Computed values

Within linear response in r²SCAN, Be2C5Ti4 in P-3m1, no. 164 is found to have an electron-phonon coupling λ of 0.21.

O6Pt2Sn in P-31m, no. 162 was studied in r2SCAN, where its shear modulus equals 96 GPa and its Young's modulus equals 249 GPa.

Within r2SCAN, CoCu6Ga3 in P4/mmm is found to have a largest atomic moment of 0.90 μB, a magnetisation of 0.08 T, a size of the spin polarisation at Fermi level of 6 % and a lead of parallel spins over the best other order of 10 meV per magnetic atom.

Within r²SCAN+rVV10, CsIn2Sb2 in Immm is found to have a volume of 36.6 Å³ per atom.

F6MnV2 in P4_2/mnm, no. 136 was studied in r²SCAN+U, where its calculated least direct gap equals 2.12 eV.

Na2NbSe3 in C2/m was studied in r²SCAN+rVV10, where its formation energy equals -1.14 eV per atom.

Within HSE06, RbMgAsO4 in P21/m is found to have a calculated least direct gap of 5.58 eV, a density of 3.21 g/cm³ and an energy above competing phases of 29 meV/atom.

Within Boltzmann equation in PET-MAD, on a structure that the potential relaxed and DFT didn't, GeSnTe2 in R3m, no. 160 (temperature: 300) is found to have a share of the heat-carrying phonons' scattering that is by four-phonon collisions at 300 K by the Boltzmann equation in a learned potential of 14.5 %, a free path beyond which half of the heat is carried at 300 K by the Boltzmann equation in a learned potential of 15.1 nm, a lattice thermal conductivity along a at 300 K by the Boltzmann equation in a learned potential of 1.65 W/(m K), a lattice thermal conductivity along b at 300 K by the Boltzmann equation in a learned potential of 1.65 W/(m K) and a lattice thermal conductivity along c at 300 K by the Boltzmann equation in a learned potential of 1.03 W/(m K).